First-principles data

Within RPBE//rev-vdW-DF2, CCHCCHCO adsorbed on Ni(111) (remark: the same calculation in rev-vdW-DF2 missed its lab check) is found to have an energy of formation from CH4(g), H2O(g) and H2(g) of 8.47 eV.

Within CCSD(T)//ωB97X-D3(BJ), the gas-phase dissociative electron attachment e⁻ + SiH3(OCH2CF3) → SiH2(OCH2CF3) + H⁻ (remark: not checked against measurements) is found to have a minimum energy thermochemically required for the reaction at 0 K of 3.23 eV.

Within LC-ωPBE-D3(BJ)/SMD//B3LYP-D4, aqueous Si-O scission with HF as the etching species (Si(OSiH3)2(OH)-OH cluster for SiO2) (microsolvated by 3 extra waters, 1 mol/L etchant, associative route) (remark: this method missed its lab check; the change with temperature is unreliable) is found to have a log10 k (Eyring, per bond, k in s⁻¹, 80 °C, 1 M etchant) of 2.8.

The reaction O-H* + Ru(EtCp)2 → O-Ru(EtCp)* + EtCpH (Ru(EtCp)2 = bis(ethylcyclopentadienyl)ruthenium) at a full inhibitor layer of 3-hexyne (bound by hexyne + H* → C6H11*; 2.7 per nm²) on amorphous TiO2 with 4.1×10¹⁴ OH/cm² (1.46 nm² supercell, gas pressure 10 Pa) was studied in transition-state theory on optB88-vdW//r²SCAN+rVV10 (remark: not checked against measurements; an unconfirmed saddle; one patch of a glass that a learned potential made; the separated products may be too high; with estimated vibrations), where its log10 of the net rate per site in s⁻¹ at 150 °C, ignoring competing reactions equals -29.4, its log10 of the net rate per site in s⁻¹ at 250 °C, ignoring competing reactions equals -24.1 and its log10 of the net rate per site in s⁻¹ at 350 °C, ignoring competing reactions equals -20.5.

Within r²SCAN+rVV10, the reaction O-H* + HfCl4 → O-HfCl3* + HCl at a full inhibitor layer of 2,2,6,6-tetramethyl-3,5-heptanedione (enol) (bound by Hthd + OH* → C11H19O2* + H2O; 1.7 per nm²), less one molecule per cell, on amorphous HfO2 with 6.7 OH per nm² (1.19 nm² cell) (remark: not checked against measurements; an unconfirmed saddle; one patch of a glass that a learned potential made) is found to have a saddle-point energy relative to the isolated reactants of -1.90 eV, an activation energy from the adsorbed state of 0.77 eV and a change in transition-state energy due to the inhibitor (inhibited − uninhibited, most favorable site on each) of -0.25 eV.

Within rev-vdW-DF2//r²SCAN+rVV10, the reaction Al* + 3 F* + 3 SiCl4(g) → Al vacancy + AlCl3(g) + 3 SiFCl3(g) at a top Al atom (originally bonded to 3 F and 3 O) on F-terminated α-Al2O3(0001) (10.2 F/nm²) (for a reconstructed variant of the surface, lateral cell area 1.37 nm²) (remark: r2SCAN+rVV10 missed its lab check on which materials etch; the starting site has a lower form; the surface has many rebuilt forms, and lower ones may exist) is found to have a net reaction energy per atom removed of 3.31 eV.

Within HSE06 ΔSCF on r²SCAN+rVV10 geometries, a surface Ga atom (bonded to 4 O, and to O of the adsorbate; 2.3 Å below the adsorbate-free surface's top heavy atom) beside intact adsorbed iPrOH on a-InGaZnO4 with OH coverage of 6.9 nm⁻² (θ = 0.86 nm⁻²) (remark: its lab check passed, but had no case like this; one small patch, and a learned potential made the glass; the surface is metastable, as it has a lower form; its calibration, in a metal, may not carry over) is found to have a Ga 2p3/2 core-level binding energy (CLBE, from the surface's pre-adsorption vacuum level, aligned to one measured peak) of 1122.41 eV.

Within rev-vdW-DF2, the band of the rock of NH2 bonded to Si (4 modes per cell) at the reacting site after the step N-H* + HfCl4 → N-HfCl3* + HCl on NH2-terminated α-cristobalite SiO2(101) (4.9 NH2/nm²) (1.6 nm² per periodic cell) (remark: such values missed their lab check in r2SCAN+rVV10; one of several forms of this termination; the product may have lower forms; less sure, as it couples to atoms that were held) is found to have an intensity-weighted centroid of the harmonic frequencies of 854 cm⁻¹.

the reaction cyclo[CH2CH2CH2CH2CHCH]* → cyclo[CH2CH2CH2CHCHCH]* + H* on Si-terminated tetragonal WSi2(112) was studied in RPBE//rev-vdW-DF2, where its forward activation barrier from the adsorbed reactant equals 0.65 eV and its energy of the activated complex relative to the reactant in the gas phase equals 0.31 eV.

Within DFT-r2SCAN, the cubic stacking inclusion, four layers thick, on (0001) in zinc (P63/mmc) (both interfaces combined) (remark: rough) is found to have an expansion normal to the fault plane of 0.06 Å.

Within scalar-relativistic r²SCAN, the B + Sc system (two neutral atoms in free space) (lowest state found, φ defined by V(r) = (Z_1Z_2e²/4πε_0r)φ(r)) (remark: not checked against measurements) is found to have a φ(r = 0.1 Å) of 0.519, a φ(r = 0.125 Å) of 0.457, a φ(r = 0.15 Å) of 0.406, a φ(r = 0.2 Å) of 0.324, a φ(r = 0.25 Å) of 0.258 and a φ(r = 0.3 Å) of 0.205.

an O vacancy near the interface of amorphous SiO2 on amorphous InGaZnO4 (model 2) (0.5 Å into the amorphous InGaZnO4 from interface 2, at a site bonded to 2 In + 1 Si, Fermi level at the VBM of amorphous InGaZnO4, against O2 molecules) was studied in DFT-HSE06 (remark: one site in one model; the defect moves or rebonds away from this site; not converged with the cell's size; a lower structure may be missing; not checked against measurements), where its formation energy for a defect charge of +2 equals -1.49 eV.

Within RPBE, the Mo/Ru/Mo structure with (110)-oriented bcc Mo on both sides of 7 monolayers of (0001)-oriented hcp Ru (films in order from the bottom, supercell of 14/15/14 surface cells, strained ≤ 1.8% to match, close-packed rows of each film at 11° then 11° to those of the film below) (remark: the same calculation in r2SCAN missed its lab check; an idealized interface) is found to have a thermodynamic work of adhesion, Ru/upper Mo interface of 4.23 J/m^2.

Within BEEF-vdW on rev-vdW-DF2 geometries, an ordered monolayer of the phosphonic acid C7H9O3P (R-PO(OH)2 → RPO3H* + H*, R = benzyl, H* on a surface anion) on pristine (111) face of Cu2O (remark: this kind of calculation missed its lab check; a non-stoichiometric surface may be more stable; at one density or more, not every molecule is bonded to the surface; at one density or more, protons moved, so the layer isn't quite the equation's product; at one density or more, includes a rearrangement of the surface) is found to have a surface density that minimises the energy per molecule, of the two values 3.23 and 4.84 of 3.23 molecules/nm².

the aqueous conversion of [Fe(C3H7NO2)(OH)(H2O)4]²⁺ (octahedral, sextet, ligand bound by 1 carboxyl O, protonated at amine N) to [Fe(C3H7NO2)(OH)(H2O)3]²⁺ (octahedral, sextet, ligand bound by 2 carboxyl O, protonated at amine N) (balanced by liquid water; ligand, in any protonation state: β-alaninate) was studied in ωB97M-V/SMD//B3LYP-D4 with no outer waters (remark: not checked against measurements), where its standard Gibbs free energy change at 25 °C equals -1.9 kJ mol⁻¹.

Within DFT (LDA), NaCl-type AlN with 33.3% Ca and 16.7% V substitution on the cation sublattice (stress-free, Al24Ca16V8N48 SQS supercell, one configuration) (remark: the same calculation in r2SCAN+rVV10 missed its lab check) is found to have a ΔE vs. wurtzite (B4) of 34.9 meV per formula unit.

an isolated pair of neutral Se and Mo atoms (lowest electronic state found, spin-unrestricted) was studied in scalar-relativistic MP2 (remark: unlike r2SCAN's), where its net number of unpaired electrons at 1.4 Å equals 2, its net number of unpaired electrons at 1.5 Å equals 2, its net number of unpaired electrons at 1.6 Å equals 2 and its net number of unpaired electrons at 1.8 Å equals 2.

Within DFT-r2SCAN, (Li, Ga) co-doped layered hexagonal ZnO with 4.17% Li and 4.17% Ga on the cation sites, layers held flat (stress-free, Zn44Li2Ga2O48 SQS supercell, one configuration) (remark: not checked against measurements) is found to have a ΔE vs. wurtzite (B4) of 107.5 meV per formula unit.

ZnO (wurtzite), Mg content 66.7% of cation sites ((0001) film, ε_xx = ε_yy = -3%, single SQS cell (Mg32Zn16O48)) was studied in r²SCAN+rVV10, where its ECN(Mg) equals 4.0, its mean bond distance of Mg to its bonded neighbours equals 1.944 Å, its ECN(Zn) equals 4.0, its mean bond distance of Zn to its bonded neighbours equals 1.958 Å, its ECN(O) equals 4.0 and its mean bond distance of O to its bonded neighbours equals 1.948 Å.

one antimony atom incorporated on the cobalt sublattice of CoAl at 2.1 Å below the Al/Co-terminated (110) face was studied in r²SCAN+rVV10 on rescaled rev-vdW-DF2 geometries (remark: the same calculation in rev-vdW-DF2 missed its lab check on pure metals; the slab may have a lower magnetic state; metastable, as a structure with a displaced host atom lies over 1 eV lower), where its Sb-for-Co substitutional energy with μ(Sb) = E(SbH3, gas) − (3/2)E(H2, gas) and μ(Co) = E(FM bulk Co) per atom equals 1.92 eV and its segregation energy E_seg with respect to the same type of site at a depth of 4.1 Å (negative if this site is favoured) equals -1.57 eV.

A Si atom (bonded to 3 O at 1.61 to 1.64 Å and 1 Si at 2.40 Å; bonded to the added O; 0.3 Å into the Si from the interface) at interstitial O (charge 0; 0.9 Å into the Si from the interface) in a stack of Si4O5N2 on (001) silicon was studied in PBEsol ΔSCF on HSE06 geometries (remark: atoms' shifts narrowly missed their lab check; one small model of the interface; the frozen core made Si's shifts 12% too large in test molecules), where its change in the same atom's Si 2p binding energy on introducing the defect equals 0.37 eV, its initial-state part of the defect-induced Si 2p BE shift (same atom, with vs. without the defect) equals -0.11 eV and its final-state (screening) contribution to the Si 2p binding energy shift relative to the same atom in the defect-free structure equals 0.48 eV.

Within DD-r²SCAN, K substituting for Ga in wurtzite gallium nitride (P63mc) (total spin moment of 1 μB in the -1 charge state and 0 μB in the -2 charge state) is found to have a ΔQ in the one-dimensional configuration coordinate diagram (-1/-2) of 2.22 amu^½ Å and a max. atomic displacement, -1/-2 of 0.19 Å.

the N-transfer step from adsorbed CH2N to the Co(0001) surface, CH2N* → CH2* + N* was studied in rev-vdW-DF2, where its breaking C-N bond distance at the TS equals 1.89 Å, its imaginary frequency of the transition state (magnitude, rigid slab) equals 549 cm⁻¹, its net QTAIM charge on the adsorbate in the transition state equals -1.01 e and its change in forward activation energy on including zero-point energy equals -0.11 eV.

the gas-phase dissociative electron attachment e⁻ + Ru(Me-amd)2(CO)2 → Ru(Me-amd)(CO)2⁻ + Me-amd (Me-amd: N,N'-dimethylacetamidinato) was studied in ωB97M-V//ωB97X-D3(BJ) (remark: not checked against measurements), where its minimum energy thermochemically required for the reaction at 0 K equals 1.56 eV.

Within DFT-PBEsol, S at the fcc Ir Σ9 (114)[1-10] symmetric tilt GB (areal solute density 1/1.25 nm⁻²) (remark: only its sign in r2SCAN was checked against measurements; the parted cell's thin grains changed as it relaxed) is found to have a free-surface minus interface segregation energy per solute atom (Rice-Wang, negative = embrittling), with the solute at its as-cleaved surface site of -3.20 eV.

gaseous SnCl3(NiPr2) (name: trichloro(diisopropylamido)tin) was studied in ωB97X-D3(BJ), where its ZPE equals 5.450 eV.

Within a mean-field microkinetic model on rev-vdW-DF2 (worse than guessing on published processes), thermal ALD of Ru on Ru(0001) from Ru(cymene)(chd), then H2O (doses: 10 Pa for 2 s then 100 Pa for 10 s, with 5 s purges, chd: 1,3-cyclohexadiene, cymene: p-cymene) (remark: this model missed its lab check; the model has no sink for the precursor's carbon, so any that stays limits growth; no growth of Ru, with solid C favoured; that may be false, as this functional puts deposition too far uphill) is found to have a net Ru deposition per ALD cycle at 100 °C of 0.00 atoms/nm² and a net Ru deposition per ALD cycle at 200 °C of 0.00 atoms/nm².

Within DFT-r2SCAN, an O atom (bonded to 1 In and 2 Ga; 2.96 Å from the defect) at an O vacancy holding two H (charge +2; as one H on metal and a hydroxyl; the missing O was bonded to 1 In and 3 Ga; nearest metals Ga at 1.9 Å, Ga at 2.2 Å, Ga at 2.3 Å, In at 2.5 Å and Ga at 3.6 Å) in amorphous In-Ga mixed oxide with a molar In-to-Ga ratio of 1:5 (remark: such values missed their lab check; a learned potential made the glass) is found to have a ¹⁷O NMR quadrupolar coupling parameter C_Q of 5.25 MHz and an EFG asymmetry parameter η of 0.19.

Within PBE0-D3(BJ)//ωB97X-D3(BJ), gaseous AlHF2 (name: difluorohydridoaluminium) (remark: not checked against measurements) is found to have an adiabatic electron affinity E_ea of 0.63 eV and a first VDE of the corresponding monoanion of 1.59 eV.

gaseous MoO2ClI (name: chloroiododioxomolybdenum) was studied in CCSD(T)//ωB97X-D3(BJ) (remark: not checked against measurements), where its first vertical ionization energy equals 10.29 eV and its adiabatic electron affinity E_ea equals 2.70 eV.

A surface Mo atom (bonded to O and 10 Mo, and to O of the adsorbate; 1.1 Å below the adsorbate-free surface's top heavy atom) beside reacted acetylacetone (enol) (split into C5H7O2 (on Mo) and H (on Mo)) on Mo(110) surface with a 1/2 ML (2×1) oxygen overlayer in threefold sites (θ = 0.89 nm⁻²) was studied in r²SCAN on r²SCAN+rVV10 geometries (remark: other products may be lower), where its ground-state q_Bader(Mo) equals 0.51 e and its Mo Bader charge (core-hole state, incl. hole charge) equals 0.06 e.

the aqueous cleavage of the Si-Si bond of Si(OSiH3)2(SiH3)-SiH3 (a cluster model of silicon under its native oxide) by HF (1 M etchant, 3 more waters treated explicitly, associative channel, distinct from the lowest-lying path found) was studied in ωB97M-V/C-PCM//B3LYP-D4 (remark: this method missed its lab check), where its overall free-energy barrier ΔG‡ (25 °C, largest climb from the reactants or any earlier minimum) equals 103.3 kJ mol⁻¹.